Computed values

TiLiNO [Pmmn, No. 59]
functional: DFT-r2SCAN
calculated minimum direct band gap: 1.437 eV